r2SCANh gives Bi8AuSc7(BO3)16 (P-1) an average volume per atom of 11 Å³/atom.